Within r2SCAN, Ca2Pt2Zn [Fdd2, no. 43] is found to have a magnetic moment per atom of 0.0 μB/atom. Within r2SCAN, K4BeTe3O12 [R-3m] is found to have a magnetic moment per atom of 0.0 μB/atom. Within r2SCAN, NaMnIO6 [R-3, no. 148] is found to have a magnetic moment per atom of 0.0 μB/atom. Sr2AgNbO6 [P21/c, no. 14] was studied in r2SCAN, where its magnetic moment per atom equals 0.0 μB/atom. Gd3Pd2Au7 [P4/mmm, no. 123] was studied in r2SCAN, where its magnetic moment per atom equals 0.0 μB/atom. YScS3 [Fddd, no. 70] was studied in r2SCAN, where its magnetic moment per atom equals 0.0 μB/atom. chromium oxide hydroxide [Pnnm, no. 58] was studied in PBE, where its magnetic moment per atom equals 0.0 μB/atom. Ba2ZnBi2 [Pmmn, no. 59] was studied in r2SCAN, where its magnetic moment per atom equals 0.0 μB/atom. Within r2SCAN, CuZn3 [R-3m, no. 166] is found to have a magnetic moment per atom of 0.0 μB/atom. Within r2SCAN, NaLu5S8 [P2/m, no. 10] is found to have a magnetic moment per atom of 0.0 μB/atom. Within r2SCAN, Ac2VReO6 [Fm-3m, no. 225] is found to have a magnetic moment per atom of 0.0 μB/atom. wulfenite (lead molybdate) [I41/a, no. 88] was studied in HSE06+D3, where its magnetic moment per atom equals 0.0 μB/atom. Within r2SCAN+rVV10, 6H-lead(II) iodide is found to have a magnetic moment per atom of 0.0 μB/atom. Within r2SCAN+rVV10, AgGaP2S6 [P-31c] is found to have a magnetic moment per atom of 0.0 μB/atom. Within r2SCAN+rVV10, ordered Cs0.5K0.5ClO4 [R-3m, no. 166] is found to have a magnetic moment per atom of 0.0 μB/atom. Be2FeF7 [Cmmm, no. 65] was studied in r2SCAN+U, where its magnetic moment per atom equals 0.0 μB/atom. SrNi2B2 [C2/c, no. 15] was studied in r2SCAN, where its magnetic moment per atom equals 0.0 μB/atom. Within r2SCAN, chlorine pentafluoride [I4, no. 79] is found to have a magnetic moment per atom of 0.0 μB/atom. orthorhombic potassium niobate was studied in PBE, where its magnetic moment per atom equals 0.0 μB/atom. BaCaNH [P4/nmm] was studied in r2SCAN, where its magnetic moment per atom equals 0.0 μB/atom. Within HSE06, CaSiN2 [I-42d] is found to have a magnetic moment per atom of 0.0 μB/atom. BaLaIn4 [Pmma, no. 51] was studied in r2SCAN, where its magnetic moment per atom equals 0.1 μB/atom. Within r2SCAN+U+rVV10, KNbVF6 [Pmmm] is found to have a magnetic moment per atom of 0.0 μB/atom. Within r2SCAN, TiMn4Co10Ge5 [I4/m] is found to have a magnetic moment per atom of 1.1 μB/atom. rock-salt tin(II) telluride was studied in rev-vdW-DF2, where its magnetic moment per atom equals 0.0 μB/atom. BaNpO3 [Pnma, no. 62] was studied in PBE, where its magnetic moment per atom equals 0.6 μB/atom. Ta2Ni [I4/mmm, no. 139] was studied in PBE, where its magnetic moment per atom equals 0.0 μB/atom. Li2CaGe [Pmmn, no. 59] was studied in HSE06, where its magnetic moment per atom equals 0.0 μB/atom. Within r2SCAN+rVV10, 2H-tin disulfide is found to have a magnetic moment per atom of 0.0 μB/atom. La3TlAs [Cmcm, no. 63] was studied in r2SCAN, where its magnetic moment per atom equals 0.2 μB/atom. CoNbTe2 [Pmna, no. 53] was studied in r2SCAN, where its magnetic moment per atom equals 0.0 μB/atom. Within r2SCAN, Sr2Mn9Sn8 [Cm, no. 8] (remark: the magnetic order is undecided) is found to have a magnetic moment per atom of 0.2 μB/atom.